## K2BiCl5 [Pnma]
HSEsol results
calculated Eg^dir: 4.41 eV
calculated band gap in the presence of spin-orbit coupling: 3.57 eV
mass per unit volume: 3.57 g/cm3
decomposition energy ΔEd (compound minus competing phases): -18 meV per atom

## (10-12) PaPt2Al surface [P63/mmc]
r2SCAN results
γ_surf: 1.68 J/m2

## Ba5Sb2O2 [Ima2]
r2SCAN results
magnetization M: 0.00 μ_B/atom

## Ga17SbO18(AsO4)6 [P1]
r²SCANh results
magnetization M: 0.00 μ_B/atom